Crystal & Space group & Case & Method & Cleavage energy [J/m²] \\
\hline
W₂STe₃ & Pm, No. 6 & 2D slab, 2-layer-thick film & r²SCAN+D3(BJ) & 0.4 \\
Ga₂In₆TeSe₇ & Cm, No. 8 & 2D slab, 2-layer-thick film & rVV10 & 0.3 \\